HfCrFeAl (space group F-43m); r2SCAN meta-GGA; calculated bandgap 0.9 eV
La8Ge5Bi (space group I-4), silicon replacing germanium (site 1 of 2), 1 out of 10; DFT (PBEsol); substitution energy 0.4 eV
CdZn2S3 (space group R3m), (11-20) surface, 7.8 Å film; r²SCAN+D4; IP 6.4 eV
B-type Sc2O3, sodium replacing scandium (site 3 of 3), 1 out of 12; DFT (PBEsol); total magnetic moment per cell 1.967 μ_B; highest spin moment of any atom 0.433 μ_B
Ba3V2O3S4 (space group P63); r2SCAN meta-GGA; mean density of states in a window of roughly ±0.4 eV centred on EF 0.177 states/eV per atom; degree of spin polarisation around EF 98.32 %; highest spin moment of any atom 1.851 μ_B
Ca2GaSi (space group Amm2), (010) surface plane, 8.8 Å thin film; vdW-DF-cx; mean density of states in a window of roughly ±0.2 eV centred on EF 0.416 states/eV per atom
Ba2CuO2F (space group R-3m), nickel replacing copper, 1 out of 7; r2SCAN meta-GGA; calculated largest energy gap near the Fermi level 1.258 eV; calculated E_LUMO − E_HOMO 0.000 eV
SnGe15 (space group P-42m), In substituting for Ge (site 1 of 6), 3.33% In; r2SCAN meta-GGA; unit cell dimension a 5.742 Å; c-axis lattice parameter 11.60 Å; mean distance between the dopant and its 4 nearest neighbours 2.624 Å; volume change per atom 1.399 %
rocksalt SrO, rubidium replacing strontium, 1 out of 16; DFT (PBEsol); substitution energy 4.7 eV
ThPt2 (space group I4/mmm), (001) surface plane, 14.3 Å thin film; r2SCAN meta-GGA; WF 3.6 eV
NaLiZnTe2 (space group P3m1), mercury replacing sodium, 1 out of 9; DFT (PBEsol); calculated E_LUMO − E_HOMO 0.000 eV
Ti3Ru (space group P4/mmm), (110) surface, 6.4 Å film; DFT (PBEsol); WF 4.3 eV